3R-MoSe2 [R3m], sheet, 4 layers | rev-vdW-DF2 (remark: doubtful) | electron affinity χ: 4.21 eV
stishovite (silica) [P42/mnm], (100) slab, 12.6 Å film | LDA | electron affinity χ: 4.11 eV; vs measured: SiO2 (amorphous): electron affinity 0.9 eV (298 K)